DFT results

[r2SCAN+rVV10] Ca2SiO4 (110) (Pnma) on top of MgGeN2 (100) (Pna21), coincidence cell 3: work of separation = 1.42 J/m², shortest distance across = 1.81 Å, interface dipole = -3.73 eV
[r2SCAN+rVV10] Fe3Si (110) (Fm-3m) on top of NdCd (110) (Pm-3m): work of separation = 3.10 J/m², shortest distance across = 2.75 Å, contact potential = 1.28 eV
[r2SCAN+rVV10 with HSE06 band edges] SmSF (001) (P4/nmm) covered by Ar (100) (Fm-3m) (remark: 4f levels left out): valence offset (film less substrate) = -4.11 eV, conduction offset (film less substrate) = 4.26 eV
[r2SCAN+rVV10 with HSE06 band edges] SrS2 (001) (I4/mcm) covered by GaSb (100) (F-43m): valence offset (film less substrate) = 0.620 eV, conduction offset (film less substrate) = -1.14 eV
[r2SCAN+rVV10 with HSE06 band edges] MgO2H2 (0001) (P-3m1) covered by AlN (0001)A (P63mc): valence offset (film less substrate) = 1.85 eV, conduction offset (film less substrate) = 0.947 eV
[r2SCAN+rVV10] Ti2AlN (0001) (P63/mmc) on top of GaP (111)B (F-43m) (remark: this method failed a lab check: work of separation): work of separation = 4.04 J/m²
[r2SCAN+rVV10] P-6m2 MoP(10-10) on P42/mnm FeF2(001): shortest distance across = 2.33 Å, interface dipole = 1.63 eV
[r2SCAN+rVV10] Im-3m Ta(100) on C2/c BiVO4(010) (remark: this method failed a lab check: work of separation): work of separation = 3.40 J/m²
[r2SCAN+rVV10 with HSE06 band edges] Pt (100) (Fm-3m)/CuCrO2 (1-102) (R-3m) contact (remark: this method failed a lab check: a barrier's change between two metals on one substrate): electron barrier = 2.08 eV, hole barrier = 1.18 eV
[r2SCAN+rVV10] I41/a BaAu2O4(100) on P63/mmc MoTe2(0001): work of separation = 0.854 J/m², shortest distance across = 2.00 Å, interface dipole = -0.0656 eV
[r2SCAN+rVV10 with HSE06 band edges] K2S3 (110) (Cmc21) covered by AgGaTe2 (103) (I-42d): valence offset (film less substrate) = 0.0307 eV, conduction offset (film less substrate) = -1.28 eV
[r2SCAN+rVV10] P21/m TiS3(10-1) on Fm-3m Rb2S(110): work of separation = 0.496 J/m², shortest distance across = 2.11 Å, interface dipole = 1.75 eV